HSE06 predicts that a defect pair of substitutional Nb on the Zr site and substitutional La on the Zr site in monoclinic ZrO2 in P21/c, monoclinic (charge +1, spin 1/2, about C1 symmetry, nucleus: Zr with 7 O at 2.01 to 2.50 Å, 2.21 Å from the atom with the most spin) (remark: a lower, rearranged state exists; the isotropic part is numerically unsure by about 3 MHz; the isotropic part lacks core polarization) has a ⁹¹Zr hyperfine interaction tensor eigenvalue closest to zero of 14.4 MHz, an intermediate-magnitude principal value of the ⁹¹Zr hyperfine tensor of 16.7 MHz and a largest-magnitude principal value of the ⁹¹Zr hyperfine tensor of 18.1 MHz.